- hexagonal Cu1 Pd1 Sr4 Zn2 (space group P-6m2): HSE06+D3(BJ) formation energy -0.23 eV per atom
- IrCo5Ni (space group Cmcm): DFT-PBEsol formation energy 0.04 eV per atom